DFT results

formula	space group	expt.	method	computed minimum vertical band gap [eV]
SeTeZn2	P3m1	ZnSe0.5Te0.5 (alloy, F-43m): band gap 2.3 eV	PW91	0.570
BaCdFP	P4/nmm	-	HSE06@PBE	1.857